First-principles data

| Crystal | System | Functional | Remark | Quadrupole coupling C_Q of ¹⁷O [MHz] | Field-gradient asymmetry η |
|---|---|---|---|---|---|
| low-density non-crystalline InGaZnO$_{4}$ (mass density 5.53 g/cm³) | O atom (bonded to 2 In and 2 Ga at 1.87 to 2.55 Å), defect-free, melt-quenched sample 1 | r²SCAN | such values missed their lab check; a learned potential made the glass; the sign means little, as η is near 1 | -2.19 | 0.97 |